The (20-1) surface of Mo3Ga3Si2As [C2] was studied in r2SCAN meta-GGA (remark: on (20−1), with the saddle 0.51 eV below the gas), where its E_a(H2(g) dissociative adsorption, r2SCAN) equals 0 eV.